First-principles data

HSE06 on r²SCAN geometries run on a-InGaZnO4 at a low density of 5.53 g/cm³, O atom (bonded to 2 Ga and 1 Zn; 2.00 Å from the defect) at interstitial H (charge +1; as a hydroxyl; nearest metals Zn at 2.3 Å, Zn at 2.4 Å, In at 2.5 Å, Ga at 2.7 Å and Ga at 3.4 Å) (remark: such values missed their lab check; a learned potential made the glass) finished: C_Q(¹⁷O) = 4.15 MHz
rev-vdW-DF2 run on single tantalum adatom on the clean (100) surface of silicon with a p(2×2) buckled-dimer reconstruction, non-reacted adsorption configuration (remark: the same calculation in r2SCAN+rVV10 missed its lab check; may include a change of the surface itself) finished: adsorption energy relative to the isolated gas-phase atom (positive = exothermic) = 6.65 eV
transition-state theory on rev-vdW-DF2//r²SCAN+rVV10 run on dried a-SiO2 with strained, exposed Si sites and 1.4 free OH/nm², reaction MoCl5 → MoCl4* + Cl* (opening one of the surface's Si-O bonds), at a gas pressure of 10 Pa, in a 1.45 nm² simulation cell (remark: this method missed its lab check on sticking probabilities; an upper limit; no saddle was found; one patch of a glass that a learned potential made; the slab has a lower form) finished: log10 of the net rate per site in s⁻¹ at 150 °C, ignoring competing reactions = 4.2, log10 of the net rate per site in s⁻¹ at 250 °C, ignoring competing reactions = 4.1, log10 of the net rate per site in s⁻¹ at 350 °C, ignoring competing reactions = 4.1, log10 of the net rate per site in s⁻¹ at 450 °C, ignoring competing reactions = 4.0
r²SCAN+rVV10//rev-vdW-DF2 run on the reaction Mo(N(CH3)2)4* + O* → Mo(CH3NCH2)(N(CH3)2)3* + OH* on Mo(110) (remark: the same calculation in rev-vdW-DF2 missed its lab check) finished: barrier height from the separately adsorbed reactants = 1.31 eV